Computed values

At the MACE-MPA-0 (machine-learned potential) level, tetragonal CuAuPd6 (P4/mmm) (-2.4% uniaxial strain along [001]) shows a strain energy Es of 1.916 meV per atom and a tension-positive uniaxial stress of -1.574 GPa.